Computed values

At the PBEsol ΔSCF on HSE06 geometries level, a Si atom (bonded to 3 O at 1.60 to 1.66 Å and 1 C at 2.03 Å; 1.2 Å from the defect's centre; 1.1 Å into the amorphous SiO2 from the interface at the C face (000-1) of 4H-SiC) at an O vacancy (charge 0; 0.7 Å into the amorphous SiO2 from the interface at the C face (000-1) of 4H-SiC) in a stack of SiO2 on the polar faces of 4H-SiC (remark: atoms' shifts narrowly missed their lab check; one small model of the interface; the frozen core made Si's shifts 12% too large in test molecules) shows a core-level Si 2p binding-energy shift (relative to the same atom without the defect) of -0.30 eV, an initial-state part of the Si 2p shift (relative to the same atom without the defect) of 0.09 eV and a final-state (screening) part of the Si 2p shift (relative to the same atom without the defect) of -0.39 eV.